Calculated properties

gas-phase reaction of PtCl2(CO)2 with (CH3)2NNH2 to form Pt(CH3N(CH3)NH)Cl(CO)2 by proton transfer and HCl elimination / ωB97X-D3(BJ) / singlet TS entropy relative to isolated reactants (T = 298 K, p = 1 bar): -186.2 J/(mol K) / ΔZPVE from the separated reactants to the singlet TS: -7.2 kJ/mol
amorphous gallium-zinc oxide (5:1 Ga:Zn), Ga atom (bonded to 4 O; 3.17 Å from the defect) at an O vacancy holding two H (charge +2; as one H on metal and a hydroxyl; the missing O was bonded to 3 Ga; nearest metals Ga at 1.9 Å, Ga at 2.0 Å, Ga at 2.1 Å, Zn at 3.0 Å and Ga at 3.1 Å) / LAK on r2SCAN geometries (remark: such values missed their lab check; a learned potential made the glass) / ⁷¹Ga quadrupole coupling constant (C_Q): -8.0 MHz
3C-silicon carbide (space group F-43m, no. 216), silver atom occupying a silicon lattice site (Ag_Si), 3C polytype, charge -1, spin 1, about C3v symmetry, nucleus: Si with 4 C at 1.82 to 1.89 Å, 1.82 Å from the atom with the most spin, mean of 3 alike / r2SCAN on HSE06 geometries / local spin population from Voronoi analysis: 0.000 electrons
gaseous Si(SiH3)Cl3, name: trichloro(silyl)silane / binary-encounter-Bethe (BEB) theory on G0W0 levels//ωB97X-D3(BJ) (remark: not checked against measurements) / incident electron energy at maximum ionization cross section: 66 eV